First-principles data

1. Ge4Se3S (P-1), C on Se's site, an ordered alloy, on the 2i site with 3 Ge neighbours at a mean 2.57 Å: r²SCAN+rVV10 distance between C and its nearest neighbor Ge in the 0 charge state 1.83 angstrom, carbon displacement from the lattice site in the 0 charge state 0.50 angstrom, distance between C and its nearest neighbor Ge in the -1 charge state 2.03 angstrom, carbon displacement from the lattice site in the -1 charge state 0.28 angstrom, distance between C and its nearest neighbor Ge in the -2 charge state 2.03 angstrom, carbon displacement from the lattice site in the -2 charge state 0.30 angstrom
2. zinc-blende Ge0.5Si0.5 (F-43m, No. 216), C substitutional on Si (C_Si): HSE06 distance between C and its nearest neighbor Ge in the 0 charge state 2.12 angstrom, carbon displacement from the lattice site in the 0 charge state 0.01 angstrom